Simulation summary

Q: What does HSE give for Ni_Ir in rhombohedral Al2IrLa in R3m, #160 (1 of 16 replaced)?
A: The N(E) within ~0.4 eV of E_F is 0.557 states/eV per atom.

Q: What does r²SCAN give for a (11-20) slab of TlVF2 (thickness: approx. 10 Å, indexing: ordered cell, substitution: Al for outermost Tl)?
A: The theoretical energy band gap is 0.00 eV.

Q: What does HSEsol give for tetragonal In5Ti2Zr (100) in I4/mmm, #139 (t_film = 10.6 Å)?
A: The theoretical energy band gap is 0.00 eV.

Task: estimate the GGA-PBEsol result for C_N^{0} (site 3 of 3) in trigonal Nb4Ta4CN3 in P3m1, #156 (48-atom supercell).
Answer: N(E) within ~0.4 eV of E_F 0.389 states/eV per atom